reaction Ti(N(CH3)2)(NH3)(Cp)* → Ti(NH3)(Cp)* + N(CH3)2* on N/Ti-terminated TiN(100) / optB88-vdW//rev-vdW-DF2 (remark: the same calculation in rev-vdW-DF2 missed its lab check; a lower path, on which other bonds change too, may exist) / energy barrier for the surface reaction from the adsorbed initial state 1.38 eV
bare Ru(0001), reaction [C4H9S]* + Hf(MeCp)2Me(OMe) → Me* + [C4H9S]Hf(MeCp)2(OMe) (Hf(MeCp)2Me(OMe) = methoxo(methyl)bis(methylcyclopentadienyl)hafnium) at a full inhibitor layer of butanethiol (bound by BuSH → C4H9S* + ½ H2; 5.7 per nm²), less one molecule per cell,, 1.57 nm² cell, gas at 10 Pa / transition-state theory on r²SCAN+rVV10 (remark: not checked against measurements; from a constrained structure, not a true saddle; with estimated vibrations) / log₁₀ of the Arrhenius prefactor for the surface reaction starting from the adsorbed state, in s⁻¹, at 250 °C 10.5 / log10[k(250 °C)/s⁻¹] for the adsorbed precursor state reacting -25.0
the reaction AlHF2* → AlHF* + F* on Al/Co-terminated CoAl(110) / harmonic transition-state theory on rev-vdW-DF2 (remark: this method missed its lab check on barriers) / log10 of the forward rate constant in s⁻¹ at 200 °C 5.7 / log10 of the forward rate constant in s⁻¹ at 300 °C 7.0 / log10 of the forward rate constant in s⁻¹ at 400 °C 7.9 / log10 of the reverse rate constant in s⁻¹ at 300 °C, per site at unit coverages 12.1 / log10 of the reactive sticking probability at 300 °C 0.0
gaseous MoBr3⁻, quintet, anion of: molybdenum tribromide / ωB97X-D3(BJ) / harmonic vibrational frequency of mode 1 of 6 (ascending order) 22 cm^-1 / harmonic vibrational frequency of mode 2 of 6 (ascending order) 54 cm^-1 / harmonic vibrational frequency of mode 3 of 6 (ascending order) 69 cm^-1 / harmonic vibrational frequency of mode 4 of 6 (ascending order) 188 cm^-1 / harmonic vibrational frequency of mode 5 of 6 (ascending order) 263 cm^-1 / harmonic vibrational frequency of mode 6 of 6 (ascending order) 267 cm^-1
α-quartz SiO2 (space group P3221, No. 154), B_Si, charge 0, spin 1/2, about C1 symmetry, nucleus: Si with 4 O at 1.61 to 1.62 Å, 3.54 Å from the atom with the most spin / HSE06 (remark: the isotropic part lacks core polarization) / isotropic part of the ²⁹Si hyperfine tensor 1.69 MHz / ²⁹Si anisotropic hyperfine parameter b (with A∥ = a + 2b) -0.42 MHz
hexagonal La2O3, (H_i–H_i) defect complex, charge -1, spin 1/2, about C2 symmetry, nucleus: La with 7 O at 2.35 to 2.74 Å, 4.8 Å from the atom with the most spin, mean of 2 alike / HSE06 (remark: this charge is never the stable one; the isotropic part lacks core polarization) / ¹³⁹La Fermi contact hyperfine coupling 21.7 MHz / ¹³⁹La dipolar hyperfine term A_dip (A∥ = A_iso + 2A_dip) 3.47 MHz
loss of one H atom from adsorbed Ir(CH2CHCH2) to the Ir(211) surface, leaving Ir(CH2CHCH)* and H* / RPBE//rev-vdW-DF2 (remark: this method puts whole depositions too far uphill) / reaction energy with each species adsorbed separately -0.16 eV
one S atom filling a single Al vacancy 2.2 Å beneath the Al/Rh-terminated (110) facet of RhAl / rev-vdW-DF2 / Δz of S from the topmost clean-surface atoms (positive outward) -1.81 Å / off-centre displacement of the sulfur atom 0.37 Å / nearest S–Rh separation 2.25 Å / partial charge on S from Bader analysis -0.33 e / maximum host-atom displacement 0.17 Å
bare (111) face of Cu, one impact of a neutral 25 eV Ne atom, 0° off normal, aimed 0.1 Å from the uppermost Cu, initial line of flight 0.10 Å from top Cu and 1.36 Å from Cu at depth 2.1 Å, T_sub = 0 K, depth w.r.t. the uppermost host atom (+ below, − above) / r²SCAN molecular dynamics (remark: the pseudopotentials make the closest collision's repulsion too low; one trajectory, not a mean) / distance from the projectile to the nearest atom at 30.9 fs 2.75 Å / distance from the projectile to the nearest atom at 38.2 fs 3.22 Å / distance from the projectile to the nearest atom at 45.5 fs 3.67 Å
the gas-phase dissociation BH2I → BHI + H / ωB97M-V//ωB97X-D3(BJ) (remark: not checked against measurements) / 0 K bond dissociation energy 4.47 eV
reaction between surface-bound SiCl and H that leaves HCl and Si adsorbed on a δ-Ni2Si(100) surface terminated by nickel (Miller indices for b < a < c) / RPBE//rev-vdW-DF2 (remark: not checked against measurements; the surface itself rearranges) / reaction energy with each species adsorbed separately 0.97 eV
Hf0.5Zr0.5O2 in the tetragonal P42/nmc phase with 12.5% gallium and 12.5% tantalum substitution on the cation sublattice, fully relaxed, single Hf12Zr12Ga4Ta4O64 SQS / r²SCAN+rVV10 (remark: this method missed its lab check; the tetragonal cell is distorted, and is tetragonal only on average; the cell is held, and may deform if free; linear only in small fields) / direction-averaged clamped-strain static permittivity 43.1 / minimum principal static dielectric constant (clamped, constant strain) 18.0 / second-largest principal static permittivity at constant strain 40.9 / highest principal component of the static clamped-strain permittivity 70.4
Al(111)-supported Mo3 cluster, most stable configuration found, no reaction with the surface / r²SCAN+rVV10 (remark: this method missed its lab check; rests on an intact structure that is metastable against reacting with the surface) / cluster binding energy per atom vs. separated adatoms on the surface (positive = bound) 1.23 eV / energy to remove one atom from the cluster as an isolated adatom 1.95 eV / formation energy per atom with respect to bulk metal 2.17 eV / average energy per atom needed to remove all atoms of the cluster from the surface to vacuum as free atoms 3.82 eV
gas-phase CH3OH activation by PtCl2(CO) through oxidative addition to yield PtH(CH3O)Cl2(CO) / ωB97X-D3(BJ) / q_Hirshfeld(Pt) in the product 0.54 e
RhBr3 (space group C2/m, No. 12) / rev-vdW-DF2 (remark: not checked against measurements; has imaginary modes) / enthalpy of formation (from solid Rh and Br₂ gas) -0.67 eV atom⁻¹
the gas-phase dissociation IrCp(C2Me2)(CO) → IrCp(CO) + MeC≡CMe, C2Me2: 2-butyne / PBE0-D3(BJ)//ωB97X-D3(BJ) (remark: not checked against measurements; a ground state's spin is unsure) / 0 K bond dissociation energy 2.63 eV
amorphous Ga-Zn oxide (Ga:Zn = 5:1), O atom (bonded to 3 Ga at 1.84 to 1.96 Å) (the higher in coupling of 2 such), defect-free, quenched sample 2 / LAK on r²SCAN geometries (remark: such values missed their lab check; a learned potential made the glass) / ¹⁷O QCC (C_Q) 4.88 MHz
outward migration of atomic boron at the silicon-terminated (111) surface of CoSi2, 2.0 B nm⁻², initial state: lowest-energy site 2.58–5.16 Å deep, final state: lowest-energy site ≤ 2.58 Å deep / rev-vdW-DF2 + harmonic transition-state theory (remark: not checked against measurements; the thin clean slab is slightly more stable with its upper planes slid) / log₁₀(k/s⁻¹) at 200 °C 8.3 / log₁₀(k/s⁻¹) at 300 °C 9.2 / log₁₀(k/s⁻¹) at 400 °C 9.8
Si3Ge (space group P-4m2) with 4.17% of the Si atoms replaced by Bi (1.5×10²¹ cm⁻³), ordered alloy, periodic array of neutral dopants, site beside 2 Si and 2 Ge, at the undoped r2SCAN lattice, site symmetry mm2, no spin-orbit coupling / r²SCAN (remark: the same calculation in HSE06 missed its lab check; another form is close in energy, and other methods may prefer it) / optical effective mass of the undoped host in the rigid-band approximation at the same electron concentration 0.461 m₀ / unscreened plasma energy of the undoped host in the rigid-band approximation at the same electron concentration 2.12 eV
loss of one H atom from adsorbed NHNH to the Rh(111) surface, leaving NHN* and H* / optB88-vdW//rev-vdW-DF2 (remark: the same calculation in rev-vdW-DF2 missed its lab check) / energy barrier for the surface reaction from the adsorbed initial state 0.89 eV / TS energy vs. gas-phase reactant -1.05 eV
ZrO2 (space group Pca21, No. 29), Ge_Zr / HSE06 / nearest-neighbour Ge–O distance, charge state +2 1.82 Å / Ge off-site displacement, q = +2 0.38 Å / nearest-neighbour Ge–O distance, charge state 0 1.85 Å / Ge off-site displacement, q = 0 0.25 Å / nearest-neighbour Ge–O distance, charge state -2 1.99 Å / Ge off-site displacement, q = -2 0.27 Å
hydrogenated amorphous silicon carbon nitride (SiCN:H) with 39 at.% H (model composition Si36N22C28H54), reaction Si-N + NH3 → Si-NH2 + H-N of one molecule with one Si-N bond, single typical site: bond length 1.72 Å, Si under attack with 3 N and 1 C neighbors, departing N with 1 H and 2 Si neighbors at 118° and 128° to the bond / PBE0-D3(BJ) on r²SCAN+rVV10 geometries (remark: barely checked against measurements; the glass is a bond-switching model; other bonds change too; probably about 0.2 eV too low, to judge by coupled cluster on molecules; the highest of 2 saddles) / ΔE‡ (relative to the separated gas molecule and glass) 2.85 eV / barrier height from the molecule's lowest-energy configuration adjacent to the bond 2.58 eV
[Mn(NH3)6]2+ in water, total spin 5/2 in an octahedral environment / B3LYP-D4/C-PCM with no outer waters / bond distance d(N–H) for the H with the most positive atomic charge 1.023 Å / E_ZPE 585.3 kJ mol⁻¹ / harmonic wavenumber of the symmetric Mn–ligand stretch 313 cm^-1 / coordination number of manganese 6
P21/c monoclinic phase of HfO2 with Ti dopants occupying 6.25% of cation sites, fully relaxed, single Hf30Ti2O64 SQS / r²SCAN (remark: not checked against measurements) / relative energy with respect to the ferroelectric Pca2_1 phase -65.3 meV per formula unit